compound  symmetry  method  volume [Å³ per atom]
Lu3ScSe3O4  Amm2  r2SCAN  16.6